Computed values

Task: estimate the vdW-DF-C09 result for MnCu [Pmmm] (1 + 1 superlattice).
Answer: theoretical band gap 0.0 eV